HSE run on intermetallic ScPtPdIn (F-43m), (111)-plane biaxial strain: -3.6%, cell clamped out of plane (remark: without LO-TO splitting) finished: highest zone-center phonon = 258 cm⁻¹